{"formula": "Pd5Ag3", "sg": "Cmmm", "case": "+0.8% uniaxial strain along [010]", "xc": "WC", "electronic density of states near the Fermi level (within about 0.2 eV) [states/eV per atom]": 0.838}
{"formula": "Nb2Ru3Co", "sg": "R-3m", "case": "constrained to the Nb2Fe3Co lattice", "xc": "HSE06", "electronic density of states near the Fermi level (within about 0.2 eV) [states/eV per atom]": 0.885}
{"formula": "CuGeP2", "sg": "I-42d", "case": "ε_biax = -1% in the (001) plane", "xc": "HSE06", "minimum optical phonon frequency ω_min at the Γ point (imaginary modes negative) [cm-1]": 97.74}
{"formula": "CaZrB4", "sg": "P6/mmm", "xc": "HSE06", "remark": "without LO-TO splitting", "highest Γ-point phonon frequency [cm-1]": 774}